Nb3V8Al (P3m1) was studied in r²SCAN, where its lattice parameter along the a axis equals 5.014 angstrom and its unit-cell parameter c equals 8.183 angstrom.

Within r²SCAN, iron substituting for silicon in β-Y2Si2O7 (C2/m) (1 out of 6) (remark: doubtful) is found to have a computed maximum bandgap in the neighbourhood of the Fermi energy of 1.366 eV.